HISS run on hydrogen interstitial (H_i) in amorphous In-W oxide with In:W = 5:1, 165-atom supercell, sample 5, E_F at the CBM, referenced to ½H2 (remark: a learned potential made the glass; not checked against measurements) finished: formation energy of the energetically most favourable site, charge +1 = -0.45 eV, formation energy at the energetically preferred site for net charge -1, taking only the hydride form for the -1 state = 0.08 eV, formation energy E_f at the most favorable site for OH with two neighboring trapped electrons at charge -1 = -0.61 eV
HSE06 (relaxed in HSE06) run on hydrogen interstitial (H_i) in amorphous Ga-Zn oxide with Ga:Zn = 5:1, 174-atom supercell, sample 2, E_F at the CBM, referenced to ½H2 (remark: a learned potential made the glass; not checked against measurements) finished: formation energy of the energetically most favourable site, charge +1 = -0.01 eV